Calculated properties

Ni2Al3 (space group P-3m1), cleavage on the (01-12) plane, D513 structure; r2SCAN (remark: this method missed its lab check; the indices depend on the axes' setting, which may be turned 180° about c from the usual one; leaves out plastic flow and lattice trapping); Griffith mode-I fracture toughness (lowest over the crack front's directions): 1.04 MPa m^0.5; Griffith mode-I fracture toughness (highest over the crack front's directions): 1.06 MPa m^0.5
Hf diffusion along the coincidence interface of Cu(111) with bcc Ta(110), domain matching at 14:10 surface unit cells, 10.2° twist, Ta carrying strains of 3.1% and -2.7%; RPBE (remark: the same calculation in r2SCAN missed its lab check; an idealized interface); migration barrier of the pair of substitutional Hf and a vacancy on Cu sites (along [-101]): 1.35 eV; migration barrier of the pair of substitutional Hf and a vacancy on Cu sites (along [1-21]): 1.35 eV
single Ir adatom on graphene under 3% of biaxial tension; r2SCAN+rVV10 (remark: this method missed its lab check on barriers); hopping diffusion barrier in the easiest direction: 0.058 eV
SiF4/Ti(0001), clean surface, undissociated, 0.84 molecules/nm²; r2SCAN+rVV10 (remark: the slab's magnetism is unchecked; the slab's magnetism is probably much exaggerated; at best metastable, as a reacted form is lower in r2SCAN+rVV10; some Bader basins are ill defined); net Bader charge on the adsorbate: -1.42 e
amorphous In-Ga-Zn oxide (In:Ga:Zn = 2:1:3), Ga atom (bonded to 5 O; 2.95 Å from the defect) at interstitial H (charge -1; as H on metal; nearest metals Zn at 1.6 Å, In at 1.9 Å, Zn at 2.4 Å, Zn at 2.5 Å and Ga at 2.9 Å); r2SCAN (remark: not checked against measurements; a learned potential made the glass; usually not the lowest form at this charge; without the cell's charged background, about 0.2 eV higher per unit of positive charge; with the core hole its sign may differ); initial-state Ga 1s binding-energy shift (relative to its element's mean in the defect-free film): -0.18 eV; initial-state Ga 1s binding-energy shift (relative to the same atom without the defect): -0.06 eV
unmodified HfO2(001) in the monoclinic phase, ordered monolayer of the thiol C6H5F9S (R-SH → RS* + H*, R = 1H,1H,2H,2H-perfluorohexyl, H* on a surface anion), coverage 1.9 molecules nm⁻², 1 per surface cell; rev-vdW-DF2 (remark: not checked against measurements; the surface may rebuild to a lower form; includes a rearrangement of the surface); reaction energy per molecule (from the uncoated surface and the gas, negative if favourable): -2.23 eV; reaction energy per area (from the uncoated surface and the gas, negative if favourable): -4.2 eV/nm²
m-ZrO2, Ir substituting for Zr, charge -2, spin 1/2, about C1 symmetry, nucleus: Zr with 7 O at 2.03 to 2.29 Å, 3.81 Å from the atom with the most spin; r2SCAN on HSE06 geometries (remark: hardly checked against measurements for such a metal; this charge is never the stable one; the isotropic part lacks core polarization; in a test radical the isotropic part was over 25% off the all-electron value); axial ⁹¹Zr hyperfine coupling b (A∥ = a + 2b): -0.49 MHz
GaAs, C substituting for As paired with a Ga-on-As antisite defect, charge 0, spin 1/2, about Cs symmetry, nucleus: As with 4 Ga at 2.45 to 2.47 Å, 4.02 Å from the atom with the most spin, mean of 2 alike; DD-PBE0 on HSE06 geometries (remark: probably depends on the cell's size); net spin on the atom (in its Voronoi cell): 0.060 electrons
amorphous oxide of In and Zn in the atomic ratio 2:1, In atom (bonded to 6 O at 2.12 to 2.34 Å), quenched structure 7, no defects; r2SCAN (remark: such values missed their lab check, which had only other elements; a learned potential made the glass); quadrupole coupling C_Q of ¹¹⁵In: 176 MHz; field-gradient asymmetry η: 0.55
hexagonal ZrB2 (space group P6/mmm, no. 191), vacancy-mediated Rh diffusion, Zr sublattice, paired with V_Zr, rich limits at the elemental references or the onset of spontaneous vacancy formation, other compounds not considered; optB86b-vdW on r2SCAN geometries (remark: the same calculation in r2SCAN missed its lab check; may not be converged with the cell's size; diffusion in real samples may be far faster); activation energy of diffusion with equilibrium vacancies (Zr-rich): 9.59 eV; activation energy of diffusion with equilibrium vacancies (B-rich): 6.43 eV
aqueous oxidation of the Si-P bond of SiH2(OH)-PH2 (a cluster model of phosphorus-doped silicon) by H2O2 with HF, 3 further explicit waters, etchant at 1 mol/L, its parts already together, a second alternative to the lowest path found, multistep oxidation; PBE0-D3(BJ)/SMD//B3LYP-D4 (remark: this method missed its lab check); Gibbs energy barrier at 25 °C (largest rise from the reactants or any minimum reached first): 85.3 kJ/mol
GaN, Cd substituting for Ga paired with F in an interstitial position, charge -1, spin 1/2, about C1 symmetry, nucleus: Ga with 4 N at 1.94 to 1.96 Å, 1.96 Å from the atom with the most spin; PBEsol on HSE06 geometries (remark: the isotropic part lacks core polarization); isotropic ⁶⁹Ga hyperfine coupling a: -70.0 MHz; axial ⁶⁹Ga hyperfine coupling b (A∥ = a + 2b): -1.82 MHz